## MnAl7Nb7WO32 in Pm
HSE06 hybrid DFT results
computed E_g: 2.2 eV

## Bi2AuZr6 in No. 189
r2SCAN+rVV10 results
average volume per atom: 23 Å³/atom

## Cu2MgSnSe4 (copper magnesium tin selenide) in No. 121
HSE06 hybrid DFT results
computed E_g: 1.0 eV

## AlY6Ge2S14 in No. 143
r2SCAN meta-GGA results
incompressibility: 65 GPa

## TaIr2HfSr4O12(110) in No. 2
r2SCAN meta-GGA results
remark: perhaps lowered by a distortion
specific surface energy: 1.5 J/m²

## CsAs2S3 in No. 59
r2SCAN+rVV10 results
theoretical density: 3.39 g cm⁻³
decomposition energy (negative if stable): 20 meV atom⁻¹
cohesive energy: 3.28 eV atom⁻¹

## TiMnCa2O6 in No. 14
r2SCAN meta-GGA results
decomposition energy (negative if stable): 13 meV atom⁻¹
cohesive energy: 5.95 eV atom⁻¹

## BiSn2Ga in No. 122
HSE06 hybrid DFT results
computed E_g: 0.0 eV

## La2Se3 in Pnma
the study of doping limits (r2SCAN+rVV10, against HSE06's band edges) results
VBM-referenced Fermi energy at the hole-doping limit: -0.12 eV
n-type dopability limit below the conduction-band minimum (CBM): -1.54 eV

## Al7YN8 in No. 8
HSE06 hybrid DFT results
computed band gap with SOC: 4.54 eV

## Pd2AuIn in P4/mmm
r2SCAN meta-GGA results
computed E_g: 0.0 eV

## Ta6Ba3Si4O26(10-10) in No. 189
r2SCAN meta-GGA results
specific surface energy: 1.1 J/m²

## Hg3Na16Te8 in No. 166
r2SCAN+rVV10 results
total magnetic moment per atom: 0.0 μB/atom

## Sn2Zn3Ni2 in No. 194
r2SCAN meta-GGA results
average volume per atom: 17 Å³/atom

## Ca4SnS5 in C2/m
r2SCAN meta-GGA results
formation enthalpy: -2.0 eV atom⁻¹

## Zn9CuNi12CsAs2 in No. 123
r2SCAN meta-GGA results
average volume per atom: 14 Å³/atom

## Sc3FeNiLi3O8 in No. 3
r2SCAN+U results
remark: the magnetic order is undecided
total magnetic moment per atom: 0.1 μB/atom

## CoGe (cobalt monogermanide) in No. 189, non-spin-polarized
r2SCAN meta-GGA results
average volume per atom: 14 Å³/atom

## MoSc2C2Cl in No. 164
r2SCAN meta-GGA results
theoretical density: 4.99 g cm⁻³
cohesive energy: 6.01 eV atom⁻¹
electronic density of states at the Fermi level N(E_F): 0.285 per eV per atom

## Na3CuSe2 in R-3c
r2SCAN meta-GGA results
ε_∞ (r2SCAN): 4.10

## Ga10ZnPdTi4 in No. 47
r2SCAN meta-GGA results
formation enthalpy: -0.4 eV atom⁻¹

## Al3Ni4Si(21-31) in No. 146
RPBE results
DFT-RPBE adsorption energy E_ad of molecularly adsorbed H2O: -0.34 eV

## Ga4CuLi3S8 in No. 81
r2SCAN meta-GGA results
formation enthalpy: -1.1 eV atom⁻¹

## Al2MnB(001) in No. 59, slab: large
r2SCAN meta-GGA results
DFT-r2SCAN adsorption energy of atomic hydrogen: 0.01 eV
DFT-r2SCAN adsorption energy of atomic nitrogen: -1.34 eV
E_ads(H) − E_ads(N) (r2SCAN): 1.35 eV